DFT results

PtPdSe₂S₂ (P-1, no. 2), bromine dopant on a selenium site (BrSe) (next to 2 Pt and 1 Se), x_Br = 12.5% by rev-vdW-DF2 → net μ_spin per cell 0.928 μB, max. atomic spin moment ms 0.275 μB
Li₆O₂ClBr (P4/mmm, no. 123), magnesium dopant on a lithium site (MgLi) (site 2 of 3), site fraction 1/18 by r2SCAN meta-GGA → net μ_spin per cell 1 μB
MnTiO₃ (R3c, no. 161), iron dopant on a manganese site (FeMn), site fraction 1/8 by DFT (PBEsol) → net μ_spin per cell 1 μB, max. atomic spin moment ms 3.743 μB
Ga5InN6 (P3m1), Pb substituting for Ga (site 1 of 5), 1 in 15 by DFT (PBE) (remark: doubtful: the moment doesn't fit the electron count, so bands are partly filled on this k-mesh) → net μ_spin per cell 0.875 μB, max. atomic spin moment ms 0.142 μB
InAl₂P₂As (P3m1, no. 156), oxygen dopant on a phosphorus site (OP) (next to 1 Al and 3 In), site fraction 1/8 by PBE+D3(BJ) (remark: doubtful: the moment doesn't fit the electron count, so bands are partly filled on this k-mesh) → net μ_spin per cell 0.555 μB, max. atomic spin moment ms 0.094 μB
NaSnN (P6₃mc, no. 186), antimony dopant on a tin site (SbSn), x_Sb = 25% by DFT (PBE) (remark: doubtful) → net μ_spin per cell 0.149 μB, max. atomic spin moment ms 0.052 μB
Mn₂PAsS₆, neutral missing manganese atom (VMn) in a sheet, supercell of 30 atoms by DFT (PBE) → net μ_spin per cell 13 μB, max. atomic spin moment ms 2.542 μB
GeSi₅N₈ (Pm, no. 6), carbon dopant on a nitrogen site (CN) (site 5 of 8), site fraction 1/16 by DFT (PBEsol) → net μ_spin per cell 0.999 μB, max. atomic spin moment ms 0.341 μB
PtCuNi (F-43m, no. 216), neutral missing copper atom (VCu), supercell of 24 atoms by DFT (PBEsol) → net μ_spin per cell 7.733 μB, max. atomic spin moment ms 0.744 μB
KSn₂Cl₅ (Fmmm, no. 69), neutral missing chlorine atom (VCl) (4-fold site), supercell of 32 atoms by DFT (PBE) (remark: doubtful: the cell's symmetry or starting geometry may have kept it from a lower structure) → net μ_spin per cell 1 μB, max. atomic spin moment ms 0.065 μB
MgS (P6₃mc, no. 186), indium dopant on a magnesium site (InMg) (site 1 of 2), site fraction 1/16 by B3LYP (remark: doubtful) → net μ_spin per cell 0.500 μB, max. atomic spin moment ms 0.111 μB
thortveitite-type Mg₂As₂O₇, silicon dopant on an arsenic site (SiAs), site fraction 1/6 by DFT (PBE) → net μ_spin per cell 1 μB, max. atomic spin moment ms 0.320 μB